Computed values

Compound & Space group & Case & Method & Remark & Result \\
\hline
gas-phase reaction MgCp2(PH3) → MgCp2 + PH3 & - & - & PBE0-D3(BJ) & not checked against measurements; a ligand is only loosely held & bond dissociation energy at 298 K (as an enthalpy) 6.6 kJ mol⁻¹; entropy of reaction, ΔS$_{rxn}$ (T = 298 K, P = 1 bar) 83 J/(mol K) \\
chlorine-terminated Si(111) surface & - & reaction GeCl2(g) + Cl* → GeCl3* (insertion in a surface bond) at a surface Si atom, lateral cell size 1.15 nm² & r2SCAN+rVV10 & - & TS bond length of the new Ge-Si bond 2.72 Å; TS bond length of the new Ge-Cl bond 2.36 Å; TS bond length of the scissile Si-Cl bond 2.48 Å \\
elemental gallium & Cmcm & (111) surface orientation, in-plane transport direction orthogonal to [1$\bar{1}$0], no grain boundaries, purely diffuse surface scattering & r2SCAN + a Boltzmann size-effect model & the lattice has imaginary phonons at 295 K in one or more functionals & 295 K resistivity of a 5 nm-thick film 16.2 μΩ-cm; 295 K resistivity of a 10 nm-thick film 12.7 μΩ-cm; 295 K resistivity of a 20 nm-thick film 10.9 μΩ-cm \\
otherwise clean Si$_{0.5}$Ge$_{0.5}$(001)-(2×1) coherently strained to Si (−2.0% strain) & - & reaction GeH2* → GeH* + H* (decomposition of an adsorbed fragment; the group's H moves to a surface Si atom that is two bonds from its site) bridging the two atoms of one dimer (Si and Si), lateral cell area of 2.36 nm² & r2SCAN+rVV10 & one random arrangement of the alloy & zero-point correction to the activation barrier -0.11 eV; zero-point correction to ΔE$_{rxn}$ 0.00 eV \\
gaseous PdH2⁻ & - & doublet, anion of: palladium dihydride & ωB97X-D3(BJ) & - & ZPE correction 0.259 eV \\
ScF3(100) at its fivefold site & - & reaction Sc(PMe3)* + PMe3(g) → Sc(PMe3)2* at a top Sc atom (originally bonded to 5 F), 1.62 nm² cell & RPBE//r2SCAN+rVV10 & not checked against measurements; a state may be metastable; includes a rearrangement of the surface & reaction energy of the ligand uptake step 2.41 eV \\
a-HfO$_2$ slab with 6.7 surface OH per nm² & - & HfCl4 adsorbed on a full inhibitor layer of aniline (bound by aniline + OH* → C6H6N* + H2O; 4.2 per nm²), less one molecule per cell,, slab cell with a surface area of 1.19 nm² & transition-state theory on optB88-vdW//r2SCAN+rVV10 & not checked against measurements; it binds more strongly between the inhibitors; one patch of a glass that a learned potential made; rates may be too high at low temperature; with estimated vibrations & Arrhenius activation energy of molecular desorption at 250 °C 0.73 eV; log10 k$_{des}$ (k$_{des}$ in s⁻¹) for desorption of the intact molecule at 150 °C 9.9; log10 k$_{des}$ (k$_{des}$ in s⁻¹) for desorption of the intact molecule at 250 °C 11.5; log10 k$_{des}$ (k$_{des}$ in s⁻¹) for desorption of the intact molecule at 350 °C 12.7 \\
amorphous SiO2 with 4.1 OH per nm² & - & reaction [C6H4N3]* + HfCl4 → Cl* + [C6H4N3]HfCl3 at a full inhibitor layer of benzotriazole (bound by benzotriazole + OH* → C6H4N3* + H2O; 2.1 per nm²), less one molecule per cell,, 1.45 nm² cell & HSE06-D3(BJ)//r2SCAN+rVV10 & not checked against measurements; an unconfirmed saddle; one patch of a glass that a learned potential made; the reference layer relaxed to a lower form; the slab has a lower form & transition-state energy relative to the separated reactants 0.19 eV; surface reaction barrier starting from the adsorbed state 1.61 eV \\
wurtzite-type AlN with boron on 25% of the cation sites, filling adjoining basal planes sequentially & - & relaxed lattice, Al$_{36}$B$_{12}$N$_{48}$ simulation cell, single ferroelectric domain & HSE06 & not checked against measurements & e$_{33}$ 1.40 C m⁻²; e$_{31}$ -0.44 C m⁻²; e$_{15}$ -0.38 C m⁻²; effective e$_{31}$ of a clamped film -0.83 C m⁻² \\
Pca21 Al:HfO$_2$ (6.25% Al on the cation sublattice, 1.56% compensating V_O on the O sublattice, dopants filling adjacent (001) cation planes in sequence) & - & homogeneous switching, Pca2_1 → Pbcm → Pca2_1 with O crossing the cation planes, stress-free Hf$_{30}$Al$_2$O$_{63}$ cell & r2SCAN+rVV10 & not checked against measurements & polarization switching barrier 137.3 meV per formula unit; total energy change on polarization reversal with the dopant configuration frozen -0.1 meV per formula unit; spontaneous polarization P$_s$ (half the switched charge along c) 70.2 μC cm⁻² \\
amorphous In-Ga oxide (In:Ga = 1:1) & - & Ga atom (neighbours O at 1.81, 1.82 and 1.88 Å; H at 1.66 Å; nearest metal Ga at 3.01 Å; 1.66 Å from the defect) at an O vacancy holding two H (charge +2; as one H on metal and a hydroxyl; the missing O was bonded to 2 In and 1 Ga; nearest metals Ga at 1.9 Å, In at 2.3 Å, In at 2.3 Å, Ga at 3.6 Å and In at 3.7 Å) & HSE06 on r2SCAN geometries & such values missed their lab check; a learned potential made the glass & nuclear quadrupole coupling constant C_Q of ⁷¹Ga -16.5 MHz; EFG asymmetry parameter η 0.47 \\
copper dialuminide & I4/mcm & isolated [100] wire in vacuum, 1.48 nm in diameter,, modeled as a periodic Al$_{48}$Cu$_{24}$ cell of 72 atoms & PBEsol on rescaled r2SCAN geometries & not checked against measurements; partly reconstructed from the ideal cut & energy per atom relative to the bulk crystal at 0 K 0.377 eV per atom; effective surface energy γ$_{eff}$ at 0 K (excess energy per nominal area) 1.55 J m-2 \\
carbon-bridged OSG (SiCOH) with bridging CH$_2$:O = 1:3 (model Si$_{32}$C$_{16}$O$_{48}$H$_{32}$) & - & reaction Si-C + HCl → Si-Cl + H-C of one molecule with one Si-C bond, before the molecule arrives at one representative 1.84 Å Si–C bond, attacked Si coordinated by 3 O and 1 C, leaving C by 2 H and 2 Si at 105°, 106° and 132° to that bond & r2SCAN+rVV10 & the glass is a bond-switching model & QTAIM charge of the attacked Si center 3.15 e; AIM charge on the departing carbon atom -1.47 e \\
wurtzite gallium(III) nitride & - & interstitial F atom (F$_{i}$), direction-averaged, q = -1, n$_{def}$ = 1e20 cm⁻³, carrier-phonon scattering not included & PBEsol (partly with r2SCAN force constants) + T-matrix and Boltzmann transport & the same calculation in r2SCAN missed its lab check on dopants that give free carriers; the defect's scattering is probably a little low & lattice thermal conductivity κ$_L$ at 300 K for a boundary mean free path of 20 nm 17.8 W/(m·K); lattice thermal conductivity κ$_L$ at 300 K for a boundary mean free path of 100 nm 43.7 W/(m·K); lattice thermal conductivity κ$_L$ at 300 K for a boundary mean free path of 1000 nm 90.5 W/(m·K) \\
amorphous HfO$_2$/amorphous SiO$_2$ stack sandwiched between TiN(001) electrodes with 1.7 additional oxygen atoms/nm² & - & Ti atom (bonded to 4 N at 1.98 to 2.11 Å and 1 O at 2.22 Å; 3.4 Å from the defect's centre; in the electrode's outer plane against the amorphous HfO2) at Al on N's site (2.3 Å into the amorphous HfO2 from the electrode's outer plane) in a stack & PBEsol ΔSCF on r2SCAN geometries & atoms' shifts narrowly missed their lab check; one small model of the interface; includes a wider rearrangement of the stack; atoms move off their sites & E$_B$(Ti 2p3/2) relative to E$_F$, calibrated to one measured peak 455.37 eV; Ti 2p core-level shift relative to the mean binding energy inside the defect-free electrode -0.21 eV; initial-state part of ΔE$_B$(Ti 2p) w.r.t. the mean E$_B$ of interior electrode sites with the defect absent -0.19 eV; final-state contribution to the Ti 2p core-level shift relative to the mean line inside the electrode without the defect -0.02 eV \\
In dangling-bond defect (two In–P back bonds, one In–O) in the interfacial region of Al$_2$O$_3$ on In-terminated InP(001) & - & 0.4 Å into the InP from interface 2, the lower cation-terminated (001) face of InP against Al2O3, total charge 0, reaction: In-H → bare In + H in a nearby bond & HSE06 + transition-state theory with a kT/h prefactor & one path at one site in one model; the bonds that change differ from those named; not checked against measurements & log10 of the zero-point-energy-corrected forward reaction frequency in Hz (s⁻¹) at 125 °C -1.8; log10 of the zero-point-energy-corrected forward reaction frequency in Hz (s⁻¹) at 400 °C 4.4 \\
uncharged aqueous species [Ni(C$_2$H$_3$O$_2$)$_2$(H$_2$O)$_3$] & - & distorted octahedral, triplet, ligand bound by 3 carboxyl O; ligand, in any protonation state: acetate & ωB97M-V/SMD//B3LYP-D4 with no outer waters & - & smallest Wiberg index between nickel and a coordinated carboxyl oxygen 0.16; Ni–O(ligand carboxyl) Wiberg bond order (max.) 0.21; Ni–O$_w$ Wiberg bond index (min) 0.15; largest Ni–O(water) Wiberg bond index 0.17 \\
bare Al(110) following bromine adsorption, 1.1 × 10¹⁴ cm⁻² Br added & - & A = 0.90 nm² per surface cell & r2SCAN+rVV10 & - & q_Br from Bader charge analysis, averaged over added Br with 1 Al in the first coordination shell -0.81 e; mean length of the Br-Al bonds formed by added Br with Al coordination number 1 2.316 Å \\
Sc$_9$Ni$_5$Ge$_8$ & Immm & r2SCAN-relaxed structure, a < b < c & r2SCAN + Boltzmann transport with a constant relaxation time & this method missed its lab check on Hall coefficients for a constant mean free path; a component's sign depends on the scattering that is assumed; may not be converged; so anisotropic that a polycrystal's value can lie far from the mean & weak-field ordinary Hall coefficient at 295 K with the magnetic field along the a axis 5.27 ×10⁻¹⁰ m³/C; ordinary Hall effect (OHE) coefficient in a weak b-axis magnetic field at 295 K (negative for electrons) 0.438 ×10⁻¹⁰ m³/C; weak-field ordinary Hall constant at 295 K for a c-axis field (positive if hole-like) -0.121 ×10⁻¹⁰ m³/C; direction-averaged initial slope dρ_H/dB of the ordinary Hall resistivity at 295 K (negative if electron-like) 1.86 ×10⁻¹⁰ m³/C \\
HfWSi & Pnma & r2SCAN structure, axes b < a < c & r2SCAN & - & ρ₀λ product along a (constant mean free path approximation) 16.3 ×10⁻¹⁶ Ω m²; (ρ₀λ)_b, constant mean free path 28.1 ×10⁻¹⁶ Ω m²; ρλ along the c axis at constant λ 20.9 ×10⁻¹⁶ Ω m²; ρ·λ (constant-MFP model, with ρ taken as 3/Tr σ) 20.7 ×10⁻¹⁶ Ω m² \\
gaseous [Cu(Me-amd)]2 & - & Me-amd: N,N'-dimethylacetamidinato & PBE0-D3(BJ) & - & Cu-N bond distance, center to ligand 1.868 Å; q$_{IAO}$ of the central Cu 0.53 e; Bader partial charge on the Cu centre 0.53 e; separation of the two central atoms 2.442 Å \\
the coincidence interface of Al3Sc(111) with N-terminated wurtzite AlN(000-1) & - & matched at 4:13 surface cells, rotated by 13.9°, AlN strained by 3.2% and 3.2% & RPBE & the same calculation in r2SCAN missed its lab check; an idealized interface; a lower structure may exist & work of separation, with each side retaining its own interfacial atoms 2.98 J m-2 \\
In in place of one Rh atom in the top plane of the Rh(100) surface & - & - & r2SCAN+rVV10 on rescaled rev-vdW-DF2 geometries & the same calculation in rev-vdW-DF2 missed its lab check on pure metals & ΔE$_{sub}$ (In from InH$_3$(g) − 3/2 H$_2$(g), Rh to Rh(s)) -3.96 eV; E$_{segr}$ from a like site at 3.7 Å depth to this site (negative if exothermic) -1.58 eV \\
zinc-blende gallium(III) arsenide & F$\bar{4}$3m & defect pair of an O atom occupying an As lattice site and a Ga monovacancy (O$_{As}$–V$_{Ga}$), minimum-energy configuration at every charge state & r2SCAN & - & ε(−1/−2) − E$_v$ 0.33 eV; pressure derivative of the (-1/-2) level position above the valence-band maximum -3 meV/GPa; shift per unit pressure of the (-1/-2) trap depth measured from the conduction band edge, E$_C$ − E$_T$ 114 meV/GPa \\
O-deficient orthorhombic Pca2_1 Hf$_{0.75}$Zr$_{0.25}$O$_2$ with uncompensated vacancies on 3.12% of the O sites & - & no applied stress, one SQS realization with cell contents Hf$_{24}$Zr$_8$O$_{62}$ & r2SCAN+rVV10 & not checked against measurements & Hill average of the bulk modulus, K$_H$ 216 GPa; polycrystalline shear modulus in the Hill approximation 114 GPa \\
ordered Ga$_{0.125}$Al$_{0.875}$N & Cm & interstitial Ru atom (Ru$_{i}$), alloy with ordered site occupancies & r2SCAN with HSE06 band edges & a lower state may be missing; an unsure finite-size correction; a charge may not be stable; such peaks were too low in GaN & luminescence band maximum for radiative capture of a hole by the defect with charge +1 2.24 eV \\
gas-phase reaction SiCl3(CH2CH2CH3) + SiH3OH → SiCl2(OSiH3)(CH2CH2CH3) + HCl & - & second reactant: a molecular model of a lone silanol, in its smallest model; surface modeled: silica & ωB97M-V//ωB97X-D3(BJ) & not checked against measurements & reaction enthalpy ΔH$_r$ (298 K) -35.4 kJ mol⁻¹; reaction Gibbs energy Δ$_r$G at 100 °C and 1 bar -28.0 kJ mol⁻¹; reaction Gibbs energy Δ$_r$G at 200 °C and 1 bar -25.0 kJ mol⁻¹; reaction Gibbs energy Δ$_r$G at 300 °C and 1 bar -22.0 kJ mol⁻¹; reaction Gibbs energy Δ$_r$G at 400 °C and 1 bar -18.9 kJ mol⁻¹ \\
a-In–Ga–Zn–O with cation ratio In:Ga:Zn = 1:3:6 & - & Zn atom (neighbours O at 1.82, 1.89 and 1.97 Å; nearest metal Ga at 2.81 Å; 2.3 Å from the defect) at an O vacancy (charge +2; the missing O was bonded to 4 Zn; nearest metals Zn at 2.2 Å, Zn at 2.3 Å, Zn at 2.5 Å, Zn at 2.6 Å and Zn at 2.7 Å) & HSE06 ΔSCF on r2SCAN geometries & not checked against measurements; a learned potential made the glass; without the cell's charged background, about 0.2 eV higher per unit of positive charge & Zn 2p BE shift vs. mean Zn BE of the defect-free film 1.23 eV \\
MoCl$_4$ + SiI$_3$ → MoCl$_3$ + SiClI$_3$ reaction with all species adsorbed on the Si-terminated (112) surface of the tetragonal phase of MoSi$_2$ & - & - & harmonic transition-state theory on rev-vdW-DF2 & this method missed its lab check on barriers; the surface itself rearranges; further bonds break past the saddle & log10 k$_{fwd}$ (s⁻¹ per site, unit coverages) at 200 °C 8.6; log10 k$_{fwd}$ (s⁻¹ per site, unit coverages) at 300 °C 9.3; log10 k$_{fwd}$ (s⁻¹ per site, unit coverages) at 400 °C 9.8 \\
prereaction complex for gas-phase formation of Al(HCOO)(CH$_3$)Cl and CH$_4$ from Al(CH$_3$)$_2$Cl and HCOOH by protonolysis & - & spin-zero state & PBE0-D3(BJ)//ωB97X-D3(BJ) & not checked against measurements & enthalpy relative to the separated reactants at 298 K -114.3 kJ mol⁻¹ \\
gas-phase dissociative electron attachment e⁻ + In(dmp) → In + dmp⁻ & - & dmp: 3-dimethylaminopropyl & B2GP-PLYP-D3(BJ)//ωB97X-D3(BJ) & not checked against measurements & thermochemical onset at 0 K 2.59 eV \\
the reaction TiCl3* → TiCl2* + Cl* on Si-terminated C49-TiSi2(021) (axes a < c < b) & - & - & harmonic transition-state theory on rev-vdW-DF2 & this method missed its lab check on barriers; the surface itself rearranges & log10 of the rate constant of the forward reaction in s⁻¹ at 200 °C 8.2; log10 of the rate constant of the forward reaction in s⁻¹ at 300 °C 9.0; log10 of the rate constant of the forward reaction in s⁻¹ at 400 °C 9.6; log10 of the reverse rate constant in s⁻¹ at 300 °C, per site at unit coverages 7.1 \\